{"compound": "gallium(III) arsenide", "space_group": "F-43m, No. 216", "system": "ordered alloy with phosphorus at a site fraction x = 1/4 on the arsenic sublattice, neutral Ga4As3P cell of symmetry P-43m", "method": "DFT (PBEsol)", "mean lattice constant a (of the host's cell) [Å]": 5.605}
{"compound": "SH⁺ formation from gas-phase H2S (e⁻ + H2S → SH⁺ + H + 2e⁻)", "method": "CCSD(T)//ωB97X-D3(BJ)", "remark": "not checked against measurements", "thermochemical threshold energy at 0 K [eV]": 14.19}
{"compound": "GaCl3 adsorbate on a clean NiSi(010) substrate, space group Pnma (No. 62, standard setting), b shortest", "system": "coverage 0.89 per nm², reacted: split into GaCl2 (on Ni and Si) and Cl (on Si), 1 Ga-Cl bond opened", "method": "vdW-DF2", "remark": "not checked against measurements; the thin slab distorts; counts from the monomer, though the vapour can be largely dimers; the surface is metastable, as it has a lower form; other products may be lower", "reactive adsorption energy from the gas (negative if exothermic) [eV]": -2.05}
{"compound": "silicon-I", "system": "point defect Ca_i, charge +1, spin 1/2, about C3v symmetry, nucleus: Ca with 10 Si at 2.55 to 2.83 Å, part of the defect and with the most spin", "method": "hybrid DFT (HSE06)", "remark": "probably depends on the cell's size; the isotropic part lacks core polarization", "principal ⁴³Ca hyperfine value (smallest in size) [MHz]": 0.16, "principal ⁴³Ca hyperfine value (middle in size) [MHz]": 0.16, "principal ⁴³Ca hyperfine value (largest in size) [MHz]": -0.98}
{"compound": "pristine platinum (111) surface", "system": "one impact of a neutral 14.3 eV Xe atom, incident at 45° from the normal, on a line that passes 0.70 Å from Pt at the top and 1.57 Å from Pt at the top, slab at 0 K, depths below the host's highest atom, negative above it", "method": "r²SCAN molecular dynamics", "remark": "one trajectory, not a mean", "kinetic energy of the projectile (at 90.5 fs) [eV]": 5.99, "kinetic energy of the projectile (at 94.6 fs) [eV]": 4.35, "kinetic energy of the projectile (at 141.6 fs) [eV]": 5.41, "kinetic energy of the projectile (at 187.1 fs) [eV]": 5.59, "kinetic energy of the projectile (at 209.8 fs) [eV]": 5.55, "kinetic energy of the projectile (at 255.5 fs) [eV]": 5.47}
{"compound": "amorphous TiO2 with 4.1 OH per 100 Å² of surface", "system": "reaction O-H* + HfCl4 → O-HfCl3* + HCl, 1.46 nm² cell", "method": "r²SCAN+rVV10", "remark": "not checked against measurements; one patch of a glass that a learned potential made", "reaction energy (from the separated reactants to the adsorbed products) [eV]": -1.64, "reaction energy (from the separated reactants to the separated products) [eV]": -1.10, "desorption energy of the gaseous product [eV]": 0.54}
{"compound": "SiH2Cl2 adsorption complex on OH-covered amorphous Al2O3, with 7.2 OH groups/nm²", "system": "coverage 0.90 per nm², intact", "method": "RPBE-D3//r²SCAN+rVV10", "remark": "not checked against measurements; one small patch, and a learned potential made the glass; the surface is metastable, as it has a lower form; a bond of the surface opens", "adsorption energy (negative if bound) [eV]": -0.93}
{"compound": "gas-phase dissociation InMe2(dmae) → InMe2 + dmae", "system": "dmae: 2-dimethylaminoethoxo", "method": "ωB97M-V//ωB97X-D3(BJ)", "remark": "not checked against measurements", "bond dissociation energy at 0 K [eV]": 4.08}
{"compound": "[Cr(OH)4(H2O)2]⁻ anion in water", "system": "octahedral, quartet", "method": "B3LYP-D4/C-PCM with no outer waters", "O-H bond length of the most positive H [Å]": 0.971, "zero-point energy [kJ/mol]": 259.7, "coordination number of Cr": 6}
{"compound": "amorphous InGaZnO4", "system": "Zn atom (neighbours O at 1.85, 1.86 and 2.04 Å; nearest metal Ga at 2.94 Å; 2.52 Å from the defect) at an O vacancy (charge +2; the missing O was bonded to 2 In, 1 Ga and 1 Zn; nearest metals Zn at 2.5 Å, In at 2.5 Å, Ga at 2.7 Å, In at 2.8 Å and Zn at 3.1 Å)", "method": "HSE06 ΔSCF on r²SCAN geometries", "remark": "not checked against measurements; a learned potential made the glass; without the cell's charged background, about 0.2 eV higher per unit of positive charge", "core-level Zn 2p binding-energy shift (relative to its element's mean in the defect-free film) [eV]": 0.58}
{"compound": "a free-standing (001) film of 4 cation layers cut from polar orthorhombic (Pca21) ZrO2", "system": "polar axis c, with 2 H2O taken up on each face and 1 × (H⁺ taken off on the positive face and H⁺ added on the negative face) per 27 Å² cell", "method": "LDA on r²SCAN+rVV10 geometries", "remark": "not checked against measurements", "surface energy (mean of both faces, relative to the crystal and free H2O at 0 K) [J/m2]": -0.60, "energy relative to the bulk monoclinic (P21/c) phase and free H2O at 0 K [meV per cation]": -211.5, "energy of the crystal that it was cut from relative to the bulk monoclinic (P21/c) phase [meV per cation]": 40.1}
{"compound": "bare Ru(0001)", "system": "reaction C3H8ClSi* + H2 → SiMe3Cl + H* at a full inhibitor layer of chlorotrimethylsilane (bound by SiMe3Cl → SiC3H8Cl* + ½ H2; 1.9 per nm²), 1.57 nm² cell, gas at 10 Pa", "method": "transition-state theory on optB88-vdW//r²SCAN+rVV10", "remark": "r2SCAN+rVV10 missed its lab check on layers' densities and losses; a barrierless path may exist; a higher saddle may lie on the way; some of the layer's molecules broke further as it was packed; the loss may only thin the layer; the reference surface relaxed to a lower form; the surface rearranged as it relaxed", "log10 of the net rate per site in s⁻¹, ignoring competing reactions (150 °C)": -1.1, "log10 of the net rate per site in s⁻¹, ignoring competing reactions (250 °C)": -0.2, "log10 of the net rate per site in s⁻¹, ignoring competing reactions (350 °C)": 0.3, "log10 of the net rate per site in s⁻¹, ignoring competing reactions (450 °C)": 0.8}